Formula & System & Method & Remark & Core-level C 1s binding-energy shift (relative to C bonded to 2 F and C in gaseous C4F6) [eV] & Initial-state part of the C 1s shift (relative to C bonded to 2 F and C in gaseous C4F6) [eV] & Final-state (screening) part of the C 1s shift (relative to C bonded to 2 F and C in gaseous C4F6) [eV] \\
\hline
a-SiO₂ (4.1 Si-CH₃/nm²) & C atom (in C4F5; bonded to 2 F and 2 C) of reacted hexafluorobutadiene (split into C5H3F5 (with CH3 from the slab, with no bond to the surface) and F (on Si)), adsorption density 0.69 nm⁻² & r2SCAN ΔSCF on r2SCAN+rVV10 geometries & not checked against measurements; one small patch, and a learned potential made the glass; other products may be lower & -0.56 & -0.21 & -0.35 \\